## SnSiO4 [P-421m], (100) surface, 9.1 Å film
PBE+D3(BJ) results
valence band maximum below the vacuum level: 7.4 eV

## rhombohedral In2AlGaO6 [R3], neutral vacancy on the Al sublattice (V_Al), 40-atom simulation cell
PBEsol results
total magnetic moment per cell: 3 μB
largest single-site spin moment (m_max): 0.283 μB

## trigonal Au3CuSn4 [P-3m1]
PBEsol results
calculated band gap: 0.0 eV

## cubic Sc3SnC [Pm-3m]
LDA results
density of states N(E) averaged over approximately EF ± 0.4 eV: 0.456 states/eV per atom

## α-germanium monoselenide [Pnma], 2D sheet, 2 monolayers
LDA results
cleavage energy: 0.5 J/m^2

## rhombohedral ScIn3O6 [R3]
SevenNet-0 (machine-learned potential) results
bulk elastic modulus: 156 GPa

## In3AlGa2Se6, 2D sheet
r2SCAN results
remark: doubtful: it includes the strain energy of another functional's geometry
E_f: -0.7 eV/atom

## BiSbTe3, sheet
HSE06@PBE results
calculated largest energy gap near the Fermi level: 1.188 eV
calculated E_gap (HOMO-LUMO): 1.188 eV

## TlI [Fm-3m], (110) surface, 10.1 Å film
PBE results
electron affinity: 2.8 eV
measured: TlI (Cmcm): electron affinity = 3 eV

## cuprite (copper(I) oxide), F atom occupying an O lattice site (F_O), 1 of 8 replaced
PBE results
remark: doubtful: it includes the strain energy of another functional's geometry
energy of substitution: 1.1 eV

## tetragonal Pb2CSe2 [I-4m2], P atom occupying a C lattice site (P_C), 1 of 5 replaced
PBE+D3(BJ) results
energy of substitution: -2.4 eV

## tetragonal YRu2Si2 [I4/mmm], Zr atom occupying an Y lattice site (Zr_Y), 1 of 5 replaced
r2SCAN results
energy of substitution: 0.8 eV

## tetragonal LaSi2TaO8 [I-4m2], (100) slab, film 3.4 angstroms in thickness
PBE results
remark: doubtful: it includes the strain energy of another functional's geometry
surface energy γ: 0.7 J/m^2

## C14 Laves phase ZrRu2, (10-10) slab, film 13.3 angstroms in thickness
PBEsol results
vacuum work function: 3.9 eV

## tetragonal dinickel boride [I4/mcm], (100) slab, film 4.9 angstroms in thickness
LDA results
density of states N(E) averaged over approximately EF ± 0.2 eV: 0.583 states/eV per atom

## monoclinic barium pernitride [C2/c], (010) slab, film 4.4 angstroms in thickness
PET-MAD-S 1.6 (machine-learned potential) results
surface energy γ: 0.7 J/m^2